Calculated properties

formula  system  functional  remark  result
an antiparallel bilayer of SnS2 on H-MoTe2 in AbA AcB stacking  sites lettered from the bottom, anions in capitals, strained to a common lattice  DFT (LDA)  not checked against measurements  stacking energy relative to AbA BaC 97.70 meV per unit cell; vdW gap d_vdW (atomic plane to atomic plane) 3.864 Å; electrostatic potential difference (vacuum above minus vacuum below) -118.0 mV
antiparallel bilayer of HfS2 on H-MoTe2 midway between AbA BaC and AbA CbA stacking  sites lettered from the bottom, anions in capitals, strained to a common lattice  optB86b-vdW  not checked against measurements; rough, as the gap is nearly or fully closed; sensitive to the choice of valence shells  stacking energy relative to AbA BaC 8.38 meV per unit cell; vdW gap d_vdW (atomic plane to atomic plane) 3.310 Å
an antiparallel bilayer of PtS2 on H-MoTe2 in AbA AcB stacking  sites lettered from the bottom, anions in capitals, strained to a common lattice  DFT (LDA)  not checked against measurements  stacking energy relative to AbA BaC 94.97 meV per unit cell; vdW gap d_vdW (atomic plane to atomic plane) 3.838 Å; electrostatic potential difference (vacuum above minus vacuum below) -149.4 mV
a bilayer of PtSSe (S-Pt-Se from the bottom) on H-MoTe2 in AbA CbA stacking  sites lettered from the bottom, anions in capitals, strained to a common lattice  r2SCAN+rVV10  not checked against measurements  stacking energy relative to AbA BaC 7.86 meV per unit cell; vdW gap d_vdW (atomic plane to atomic plane) 3.158 Å; electrostatic potential difference (vacuum above minus vacuum below) 337.3 mV; in-plane rigid-layer mode frequency 15.9 cm⁻¹; layer-breathing phonon frequency with the layers treated as rigid 22.7 cm⁻¹; interlayer electron transfer (bottom to top) 12.14 ×10¹² cm⁻²
antiparallel bilayer of MgCl2 on H-MoTe2 in AbA CbA stacking  sites lettered from the bottom, anions in capitals, strained to a common lattice  r2SCAN+rVV10  not checked against measurements  stacking energy relative to AbA BaC 6.91 meV per unit cell; vdW gap d_vdW (atomic plane to atomic plane) 3.498 Å; electrostatic potential difference (vacuum above minus vacuum below) 173.6 mV; in-plane rigid-layer mode frequency 14.3 cm⁻¹; layer-breathing phonon frequency with the layers treated as rigid 32.6 cm⁻¹; interlayer electron transfer (bottom to top) -3.83 ×10¹² cm⁻²